{"formula": "orthorhombic barium titanium lead oxide Ba2TiPbO6", "sg": "Amm2, #38", "xc": "PBE", "me* [mₑ]": 0.80}
{"formula": "rhombohedral scandium aluminate", "sg": "R3m, #160", "case": "+2% strain along the [11-20] axis, no transverse cell relaxation", "xc": "rev-vdW-DF2", "remark": "doubtful", "me* [mₑ]": 1.63}
{"formula": "orthorhombic Hf2GeSiO8", "sg": "Pmmm, #47", "xc": "LDA", "me* [mₑ]": 0.31}
{"formula": "tetragonal BaSrHfZrO6", "sg": "P4/nmm, #129", "case": "shear strain of +4.5% between the [001] and [110] directions", "xc": "PBEsol", "me* [mₑ]": 0.47}
{"formula": "GaAl3PAs3", "sg": "R3m", "case": "+1% biaxial strain in the (0001) plane", "xc": "PBE", "me* [mₑ]": 0.09}
{"formula": "tetragonal Cs2SnGeBr6", "sg": "P4/m, #83", "case": "under biaxial strain of +2.4% in the (100) plane", "xc": "PBEsol", "remark": "doubtful: the gap is so narrow that the bands may be inverted", "me* [mₑ]": 0.09}
{"formula": "orthorhombic strontium lead hafnium selenide SrPbHf2Se6", "sg": "Amm2, #38", "xc": "PBE", "me* [mₑ]": 0.40}
{"formula": "tetragonal ScGaP2O8", "sg": "P-4, #81", "case": "biaxially strained by +2% in the (001) plane, cell otherwise fixed", "xc": "PBEsol", "me* [mₑ]": 0.73}
{"formula": "rhombohedral GeSi6", "sg": "R3m, #160", "xc": "PBEsol", "me* [mₑ]": 0.26}
{"formula": "orthorhombic LiH2AlCO5", "sg": "Imma, #74", "xc": "LDA", "me* [mₑ]": 2.13}
{"formula": "monoclinic WMoS2Se2", "sg": "Cm, #8", "case": "under uniaxial strain of +3.6% in the [001] direction", "xc": "GFN1-xTB (tight binding)", "remark": "doubtful", "me* [mₑ]": 0.94}
{"formula": "GeSi13", "sg": "R3m", "xc": "optB88-vdW", "me* [mₑ]": 0.27}
{"formula": "SrCa2F6", "sg": "P-3m1", "xc": "PBE+D3(BJ)", "me* [mₑ]": 0.54}
{"formula": "rhombohedral Al2AsSb", "sg": "R3m, #160", "xc": "r²SCAN", "me* [mₑ]": 0.13}
{"formula": "tetragonal Ba6SiGeO10", "sg": "I-42m, #121", "case": "under biaxial strain of -0.5% in the (110) plane", "xc": "PBEsol", "me* [mₑ]": 0.50}
{"formula": "monoclinic SnGe3Se4", "sg": "Pm, #6", "case": "shear strain of +2.25% between the [010] and [001] directions", "xc": "rev-vdW-DF2", "me* [mₑ]": 0.23}
{"formula": "K3SbS4", "sg": "Cmc21", "case": "+2% biaxial strain in the (001) plane, other dimensions held", "xc": "LDA", "me* [mₑ]": 0.45}
{"formula": "rhombohedral SnSi4C5", "sg": "R3m, #160", "xc": "LDA", "me* [mₑ]": 0.36}
{"formula": "tetragonal lutetium yttrium aluminum oxide LuYAl2O6", "sg": "P4/mmm, #123", "xc": "PBEsol", "me* [mₑ]": 0.45}
{"formula": "C", "sg": "Fd-3m", "case": "at 4 GPa", "observed": "C (diamond, Fd-3m) at ambient pressure: electron mass = 0.386 m_e (single crystal, conductivity, time-resolved cyclotron resonance)", "xc": "SCC-DFTB (tight binding)", "me* [mₑ]": 0.37}
{"formula": "orthorhombic barium nickel fluoride", "sg": "Cmc21, #36", "case": "under uniaxial strain of +1.5% in the [100] direction", "xc": "PBEsol", "remark": "doubtful", "me* [mₑ]": 1.66}
{"formula": "orthorhombic zirconium titanium oxide ZrTi3O8", "sg": "Immm, #71", "xc": "PBE", "me* [mₑ]": 0.98}
{"formula": "tetragonal sodium silver niobium sulfide NaAg2NbS4", "sg": "I-42m, #121", "xc": "RPBE", "me* [mₑ]": 0.45}
{"formula": "orthorhombic Cd3SeTe2", "sg": "Imm2, #44", "case": "under biaxial strain of -0.75% in the (010) plane", "xc": "WC", "me* [mₑ]": 0.05}
{"formula": "Na3Ag3O2I2", "sg": "P-4m2", "case": "-2% biaxial strain in the (001) plane", "xc": "PBEsol", "me* [mₑ]": 0.22}
{"formula": "SrCaO2", "sg": "R-3m", "case": "-2.4% uniaxial strain along [0001]", "xc": "PBEsol", "me* [mₑ]": 0.54}
{"formula": "monoclinic indium gallium aluminum nitride InGa4AlN6", "sg": "Cm, #8", "case": "under biaxial strain of +2% in the (010) plane", "xc": "PBE", "me* [mₑ]": 0.13}
{"formula": "orthorhombic barium silver hafnium telluride BaAg2HfTe4", "sg": "Cmm2, #35", "case": "at p = 4 GPa", "xc": "PBEsol", "me* [mₑ]": 0.31}
{"formula": "wurtzite gallium phosphide", "sg": "P63mc, #186", "observed": "GaP (zincblende, F-43m): electron mass = 0.35 m_e (X minimum)", "xc": "PBE", "me* [mₑ]": 0.18}
{"formula": "Janus SnSSe", "sg": "P3m1, #156", "case": "biaxially strained by +1% in the (0001) plane, cell otherwise fixed", "xc": "LDA", "me* [mₑ]": 0.30}
{"formula": "orthorhombic SnGeSi2O8", "sg": "Imm2, #44", "case": "under biaxial strain of -1% in the (010) plane", "xc": "PBEsol", "me* [mₑ]": 0.32}
{"formula": "monoclinic PbCd5S3Se3", "sg": "Cm, #8", "xc": "r²SCAN", "me* [mₑ]": 0.22}